First-principles data

We ran PBEsol ΔSCF on r²SCAN+rVV10 geometries on a surface Ta atom (bonded to 5 N, and to O of the adsorbate; 0.6 Å below the adsorbate-free surface's top heavy atom; one of 2 alike) beside intact adsorbed acetic acid on clean, distorted cubic TaN(100) surface (coverage = 0.65/nm2) (remark: its lab check passed, but had no case like this; the thin slab distorts; the surface is metastable, as it has a lower form; the slab is probably too thin, so it may be 0.4 eV off; its calibration, in a metal, may not carry over; at best metastable, as a reacted form is lower) and found that its core-level Ta 4f7/2 binding energy (from the Fermi level, calibrated to one measured line) is 23.77 eV.